DFT results

| crystal | symmetry | functional | result |
|---|---|---|---|
| AuInS₄Zn₂ | I4̄2m, #121 | r²SCAN | splitting of the top two valence bands 0.00 eV |
| C₇H₈N₄ | P2₁2₁2, #18 | r2SCAN+rVV10 | number of 2p electrons per carbon atom in filled states 2.7; centre of gravity of the occupied C 2p states with respect to the top of the valence band -4.98 eV; number of 1s electrons per hydrogen atom in filled states 0.7; centre of gravity of the occupied H 1s states with respect to the top of the valence band -6.24 eV; number of 2p electrons per nitrogen atom in filled states 3.4; centre of gravity of the occupied N 2p states with respect to the top of the valence band -4.15 eV |
| Br₉Rb₃V₂ | P6₃/mmc, #194 | r2SCAN+U+rVV10 shifted to the HSE06 gap | index of refraction at 589 nm for light polarized perpendicular to the c-axis 1.98; refractive index for 589 nm light polarised parallel to the c-axis 1.99 |
| Ni₂P₄Sr₃Zn₂ | P3̄m1, #164 | r²SCAN | bulk modulus B0 78 GPa |
| Al₃GePd₃Pt | R3, #146 | r²SCAN | 450 nm reflectance 49 %; 550 nm reflectance 55 %; 633 nm reflectance 57 %; 650 nm reflectance 56 % |
| Ga₄Ir₂LaRu | R3̄m, #166 | r²SCAN | Fermi-level DOS including spin-orbit effects 0.38 per eV per atom |
| Au₄Sc₃ | I4/mmm, #139 | r²SCAN | volume 19 Å^3/atom |
| AlCu₄GaScTi | P4/mmm, #123 | r²SCAN | number of 4s electrons per gallium atom in filled states 1.3; EF-referenced center of mass of the occupied Ga 4s partial DOS -7.24 eV; number of 4p electrons per gallium atom in filled states 2.9; EF-referenced center of mass of the occupied Ga 4p partial DOS -3.25 eV; number of 3p electrons per aluminum atom in filled states 2.9; EF-referenced center of mass of the occupied Al 3p partial DOS -3.53 eV |
| AgLaSe₄Sr₂ | P2/m, #10 | r2SCAN+rVV10 | volume 28 Å^3/atom |
| Co3GaAl2 | P4/mmm | r²SCAN | magnetic moment per atom 0.0 Bohr magnetons per atom |
| CsKCdBr4 | P21/m | r2SCAN+rVV10 | effective hole mass parallel to b 0.43 m₀; hole effective mass at 11° from [101] 14 m₀; hole effective mass at 4° from [101̄] 28 m₀ |
| O₆RhSc₃ | R3̄, #148 | r²SCAN | electric field gradient (EFG) Vzz at scandium nuclei -2.93 ×10²¹ V/m²; asymmetry parameter of the electric field gradient at Sc 0.77; size of the Sc NMR quadrupolar coupling CQ 15.6 MHz; highest ν_NQR(Sc) 3.13 MHz |
| Hf₈N₅ | P4̄m2, #115 | r²SCAN | shear modulus G 92.2 GPa; tensile modulus 242 GPa; Poisson's coefficient ν 0.31; mass per unit volume 13.4 g/cm^3; bulk modulus under hydrostatic loading 213 GPa; universal anisotropy factor AU 0.68 |
| Pd14GaSn | P4/mmm | r²SCAN | number of 4d electrons per palladium atom in filled states 9.3; EF-referenced center of mass of the occupied Pd 4d partial DOS -2.56 eV; number of 4s electrons per gallium atom in filled states 1.2; EF-referenced center of mass of the occupied Ga 4s partial DOS -6.92 eV; number of 4p electrons per gallium atom in filled states 2.0; EF-referenced center of mass of the occupied Ga 4p partial DOS -3.88 eV |
| HfSi₂Ta₂Zr | I4mm, #107 | r²SCAN | number of 3p electrons per silicon atom in filled states 3.0; EF-referenced center of mass of the occupied Si 3p partial DOS -3.10 eV |
| HfZrPd | I4mm | r²SCAN | free-carrier plasma energy without interband screening 4.53 eV; smallest principal Drude plasma energy ħω_p 4.27 eV; energy of the lowest-lying plasmon 12.86 eV; plasmonic quality factor −ε1/ε2 at 633 nm 0.09; solar absorptance αs (opaque) 40 %; luminous transmittance of a 10 nm thick film 18 % |
| Ca₂Ge₄Ir₃Pt | P4̄m2, #115 | r²SCAN | 400–700 nm absorption cross section per volume of a sphere in water in the small-particle limit 23 μm²/μm³; 700–1350 nm absorption cross section per volume of a sphere in water in the small-particle limit 4.5 μm²/μm³ |
| CuHf₄Zn₃ | P4/mmm, #123 | r²SCAN | g(EF) 0.62 per eV per atom |
| Ca₂N₄PuTh | P2/m, #10 | r²SCAN | me*[010] 5.8 m₀; me* at 8° from [101̄] 30 m₀; me* at 9° from [101] 34 m₀ |
| Al₃C₃U | P6₃/mmc, #194 | r²SCAN | largest spin magnetic moment in an atom-centered sphere 1.93 μB; mean spin splitting ⟨ΔEs⟩ of the filled bands (topmost 1 eV) 0.002 eV; mean spin-splitting energy over the first 1 eV of the unoccupied bands 0.002 eV; maximal spin polarization P of the charge current 0.0 %; relative energy of the lowest-lying non-altermagnetic spin structure (lowest altermagnet taken as zero) 0.0 meV per magnetic atom |
| Ge₃Ir₄MgSr₂ | P4̄m2, #115 | r²SCAN | heat of formation -0.6 eV per atom |
| Al₁₂Co₄Y₃ | P6₃/mmc, #194 | r²SCAN | Im ε_inter at ħω = 3 eV 19; Im ε_inter at ħω = 5 eV 11 |
| YHf | P-6m2 | r²SCAN | calculated Eg^SOC 0.00 eV |
| BaPtSn2 | Cmcm | r²SCAN | Fermi-level DOS including spin-orbit effects 0.38 per eV per atom |
| BaPb₂S₄Sn | Imma, #74 | r2SCAN+rVV10 | calculated direct gap Eg^dir 0.57 eV; calculated Eg^SOC 0.20 eV |
| Pt4CuGa | C2/m | r²SCAN | bulk modulus B0 233 GPa |
| Cl₈Na₃Pu₂ | C2/m, #12 | r2SCAN+rVV10 | density-of-states mass of conduction electrons 7.0 m₀; CB effective density of states at room temperature 4.7e+20 cm⁻³; E(next same-spin CB) − E(lowest CB) 0.36 eV; spin splitting between the conduction band edges 1.75 eV; hole effective mass 14 m₀; hole DOS effective mass 7.6 m₀ |
| Cl₂PRb₅Se₄ | Amm2, #38 | r2SCAN+rVV10 | conduction-band effective mass 1.40 m₀ |
| Co₂La₂Y₃ | C2/m, #12 | r²SCAN | g(EF) 0.86 per eV per atom |
| F₂GeS | Pnna, #52 | r2SCAN+rVV10 | stiffness coefficient c11 13.4 GPa; stiffness coefficient c12 10.1 GPa; stiffness coefficient c13 7.6 GPa; stiffness coefficient c22 17.5 GPa; stiffness coefficient c23 5.7 GPa; stiffness coefficient c33 28.6 GPa |
| AlSe₂TeY₄ | P2/m, #10 | r2SCAN+rVV10 | stiffness coefficient c11 116 GPa; stiffness coefficient c12 39.8 GPa; stiffness coefficient c13 45.8 GPa; stiffness coefficient c22 110 GPa; stiffness coefficient c23 56.3 GPa; stiffness coefficient c33 106 GPa |
| C₂CeNaO₆ | Pmc2₁, #26 | r2SCAN+U shifted to the HSE06 gap | n∞ 1.65; high-frequency dielectric constant ε∞ 2.73; refractive index at 589 nm 1.67; long-wavelength birefringence 0.119; birefringence at a wavelength of 589 nm 0.123; νd 71 |